First-principles data

tetragonal ordered Ca0.5Ba0.5ZrO3 (P4mm, tetragonal) by DFT (r2SCAN) (remark: doubtful: it includes the strain energy of another functional's geometry) => formation energy per atom -3.54 eV per atom
hexagonal NbReS4 (P-6m2, hexagonal) by DFT (LDA) => formation energy per atom -0.89 eV per atom
orthorhombic Li2AgBi (Cmcm, orthorhombic) by MACE-MPA-0 (machine-learned potential) => formation energy per atom -0.32 eV per atom
CsCl-type thallium iodide by r2SCAN+rVV10 => formation energy per atom -0.91 eV per atom; vs experiment: TlI (Cmcm): formation enthalpy = -29.6 kcal/mol, or -0.642 eV/atom (single crystal, 298 K)
trigonal In2GaAl3P6 (P3m1, trigonal) by DFT (LDA) (remark: doubtful: it includes the strain energy of another functional's geometry) => formation energy per atom -0.40 eV per atom
Cs2TaNbO6 (Fm-3m) by MACE-MPA-0 (machine-learned potential) => formation energy per atom -2.43 eV per atom
monoclinic Ge9Si2C5 (Pm, monoclinic) by DFT (LDA) => formation energy per atom 0.65 eV per atom
laffittite (AgHgAsS3) by PET-OMAD-S (machine-learned potential) => formation energy per atom -0.15 eV per atom
SbB2N3 (P63/mmc) by DFT (LDA) (remark: doubtful: it includes the strain energy of another functional's geometry) => formation energy per atom 1.12 eV per atom
SiGe (C2/c) by DFT-PBEsol => formation energy per atom 0.13 eV per atom
ZrTi7Co8 (I4/mmm) by DFT-PBE => formation energy per atom -0.37 eV per atom
B2 CoFe (Pm-3m) by MACE-MPA-0 (machine-learned potential) => formation energy per atom -0.06 eV per atom
cubic Ti3NiSi8 (Pm-3m, cubic) by MACE-MPA-0 (machine-learned potential) => formation energy per atom -0.12 eV per atom
orthorhombic HfVAsP (Imm2, orthorhombic) by optB88-vdW (remark: doubtful: it includes the strain energy of another functional's geometry) => formation energy per atom -0.74 eV per atom
trigonal Ti3Fe6Sn2C (P-3m1, trigonal) by DFT (r2SCAN) (remark: doubtful: it includes the strain energy of another functional's geometry) => formation energy per atom 0.26 eV per atom
Sc2Ge2Te5 (P-3m1) by PET-MAD-S 1.6 (machine-learned potential) (remark: doubtful: it includes the strain energy of another functional's geometry) => formation energy per atom -0.77 eV per atom
orthorhombic Cu2Pt (Immm, orthorhombic) by PET-OMat-S (machine-learned potential) => formation energy per atom -0.12 eV per atom
orthorhombic IrPt (Cmmm, orthorhombic) by DFT (LDA) (remark: doubtful: it includes the strain energy of another functional's geometry) => formation energy per atom 0.25 eV per atom
monoclinic ordered Ta0.4Nb0.6N (C2/m, monoclinic) by SevenNet-l3i5 (machine-learned potential) => formation energy per atom -0.93 eV per atom
orthorhombic TbMnSi2 (Pnma, orthorhombic) by DFT-PBE => formation energy per atom -0.53 eV per atom
monoclinic MgCuO2 (Cm, monoclinic) by DFT-PBE => formation energy per atom -1.51 eV per atom
monoclinic ordered In0.75Al0.25P0.5As0.5 (Cm, monoclinic) by PET-OMat-S (machine-learned potential) => formation energy per atom -0.30 eV per atom
trigonal YScAlN3 (P3m1, trigonal) by PET-MAD-S 1.6 (machine-learned potential) => formation energy per atom -1.74 eV per atom
hexagonal PbCdSSe (P-6m2, hexagonal) by PBEsol+D3(BJ) => formation energy per atom -0.30 eV per atom